| crystal | space group | case | experimental value | theory | result |
|---|---|---|---|---|---|
| Pb2SSe | R-3m | - | - | DFT-PBEsol | Voigt–Reuss–Hill shear modulus 31.41 GPa; VRH-averaged elastic modulus E 79.55 GPa; elastic constant C11 96.72 GPa; elastic constant C12 29.39 GPa; elastic constant C13 44.24 GPa |
| Ca3Sr | Pm-3m | - | - | MACE-MPA-0 (machine-learned potential) | Voigt–Reuss–Hill shear modulus 6.75 GPa; VRH-averaged elastic modulus E 17.73 GPa; elastic constant C11 18.32 GPa; elastic constant C12 14.48 GPa; elastic constant C44 14.55 GPa; VRH Poisson's ratio 0.313 |
| ScBi | Fm-3m | fixed ScSb cell | - | PET-OMat-S (machine-learned potential) | Voigt–Reuss–Hill shear modulus 29.76 GPa; VRH-averaged elastic modulus E 78.83 GPa; elastic constant C11 171.2 GPa; elastic constant C12 26.53 GPa; elastic constant C44 14.81 GPa |
| Cd4Zn2S3Se3 | P3m1 | - | - | Stillinger-Weber (force field) | Voigt–Reuss–Hill shear modulus 36.67 GPa; VRH-averaged elastic modulus E 92.59 GPa; elastic constant C11 116.4 GPa; elastic constant C12 42.09 GPa; elastic constant C13 36.61 GPa; elastic constant C33 120.9 GPa |
| RuIr2Ni3Si3 | Amm2 | - | - | SevenNet-l3i5 (machine-learned potential) | Voigt–Reuss–Hill shear modulus 65.94 GPa; VRH-averaged elastic modulus E 181.7 GPa |
| RbAu | Pm-3m | fixed CsAu cell | - | r2SCAN+rVV10 | Voigt–Reuss–Hill shear modulus 7.38 GPa; VRH-averaged elastic modulus E 17.63 GPa; elastic constant C11 19.56 GPa; elastic constant C12 4.67 GPa; elastic constant C44 7.33 GPa |
| Fe2CoPd | P4/mmm | - | - | EAM (force field) | Voigt–Reuss–Hill shear modulus 49.87 GPa; VRH-averaged elastic modulus E 135.3 GPa; elastic constant C11 186.4 GPa; elastic constant C12 142.7 GPa; elastic constant C13 142.2 GPa; elastic constant C33 190.6 GPa |
| HfRu2N3 | P-3m1 | - | - | PET-MAD-S 1.6 (machine-learned potential) | Voigt–Reuss–Hill shear modulus 133.7 GPa; VRH-averaged elastic modulus E 347.3 GPa; elastic constant C11 509.4 GPa; elastic constant C12 296.8 GPa; elastic constant C13 140.0 GPa; elastic constant C33 454.0 GPa |
| AuAgZn2 | P4/mmm | - | - | MACE-MPA-0 (machine-learned potential) | Voigt–Reuss–Hill shear modulus 18.86 GPa; VRH-averaged elastic modulus E 53.07 GPa; VRH Poisson's ratio 0.407; polycrystalline longitudinal sound velocity 3.272 km s⁻¹; vt (polycrystal) 1.295 km s⁻¹; elastic Debye temperature θD 173.1 K |
| Hg2Mg4Se5Te | P3m1 | - | - | SevenNet-l3i5 (machine-learned potential) | Voigt–Reuss–Hill shear modulus 14.24 GPa; VRH-averaged elastic modulus E 38.28 GPa; elastic constant C11 61.89 GPa; elastic constant C12 34.64 GPa; elastic constant C13 27.75 GPa; elastic constant C33 64.24 GPa |
| Li2BiNbO6 | R-3 | - | - | PET-OMAD-S (machine-learned potential) | Voigt–Reuss–Hill shear modulus 71.01 GPa; VRH-averaged elastic modulus E 177.6 GPa; elastic constant C11 207.9 GPa; elastic constant C12 47.85 GPa; elastic constant C13 89.17 GPa; elastic constant C33 203.1 GPa |
| CaZn2O3 | P3m1 | - | - | SevenNet-0 (machine-learned potential) | Voigt–Reuss–Hill shear modulus 21.65 GPa; VRH-averaged elastic modulus E 60.68 GPa; elastic constant C11 139.5 GPa; elastic constant C12 84.11 GPa; elastic constant C13 78.94 GPa; elastic constant C33 160.2 GPa |
| Mg2ZrGeO6 | R3 | - | - | MACE-MPA-0 (machine-learned potential) | Voigt–Reuss–Hill shear modulus 79.50 GPa; VRH-averaged elastic modulus E 202.1 GPa; elastic constant C11 273.0 GPa; elastic constant C12 113.6 GPa; elastic constant C13 79.01 GPa; elastic constant C33 241.8 GPa |
| face-centered cubic Ti | - | - | Ti (P63/mmc): shear modulus 45 GPa (polycrystal, 298 K, commercial purity, grade 1, typical, torsion), Young's modulus 110 GPa (annealed) | EAM (force field) | Voigt–Reuss–Hill shear modulus 34.01 GPa; VRH-averaged elastic modulus E 91.50 GPa; elastic constant C11 119.8 GPa; elastic constant C12 87.78 GPa; elastic constant C44 55.96 GPa |
| Mg3Zn2O5 | R-3m | - | - | rigid-ion Morse (force field) | Voigt–Reuss–Hill shear modulus 105.4 GPa; VRH-averaged elastic modulus E 263.8 GPa; elastic constant C11 320.4 GPa; elastic constant C12 107.7 GPa; elastic constant C13 101.9 GPa; elastic constant C33 326.5 GPa |
| La2NP | R-3m | - | - | PET-OMAD-S (machine-learned potential) | Voigt–Reuss–Hill shear modulus 27.70 GPa; VRH-averaged elastic modulus E 75.31 GPa; elastic constant C11 117.4 GPa; elastic constant C12 83.91 GPa; elastic constant C13 70.36 GPa; elastic constant C33 120.4 GPa |